Simulation summary

formula, space group, theory, formation enthalpy [eV atom⁻¹]
Zr5GeSb3, P63/mcm, r2SCAN, -0.89
AuSrSbSe3, P21/m, r2SCAN+rVV10, -0.88
Pd6Ca2As, R-3m, r2SCAN, -0.72
ZrNa2GeSe4, P2/m, r2SCAN, -1.19
SrCsBr2Cl, P4/mbm, r2SCAN+rVV10, -2.41
BaEuF5, C2/c, r2SCAN, -4.10
V6MgO5F19, P1, r2SCAN+U+rVV10, -2.86
Pt5Rh, Cmmm, r2SCAN, -0.01
Rh4TaTi5, P4/mmm, r2SCAN, -0.66
Cu2RhBa8, C2/m, r2SCAN+rVV10, -0.04
Tm2Tl3SbS6, C2/m, r2SCAN+rVV10, -1.29
Sc3Ni7Ga2, R-3m, r2SCAN, -0.51
BiCaS2F, P4/nmm, r2SCAN+rVV10, -1.99
ZrCrAgS4, Imma, r2SCAN, -1.19
AgPt3Ti8, P4/mmm, r2SCAN, -0.56
Mg2EuAs2, P-3m1, r2SCAN, -1.15
Sn6MgCa, P4/mmm, r2SCAN, -0.12
Nb3N, Pnma, r2SCAN, -0.71
ZnAgMg, Imma, r2SCAN, -0.17
Mg30CuBiO32, P4/mmm, r2SCAN, -2.78
PtCs2Cl3F, Amm2, r2SCAN+rVV10, -1.82
Mg3Pt2Zn, Cmmm, r2SCAN, -0.65
PmSO4F, Pnma, r2SCAN, -2.73
Sn2AuAs, R-3m, r2SCAN, -0.08
Ir2MgY3, P4/mmm, r2SCAN, -0.64
C4H10Hg2O6P2, P21/c, r2SCAN+rVV10, -0.84
Ni3Co2, Fdd2, r2SCAN, 0.09
Ga3In2Ag8, P2/m, r2SCAN, 0.03
Al3CuSc2, P63/mmc, r2SCAN, -0.51
Be13Th, Fm-3c, r2SCAN, -0.17
TiCdCsCl6, C2, r2SCAN+U+rVV10, -1.81
Zn2Ag2Ca3P4, P-3m1, r2SCAN, -0.82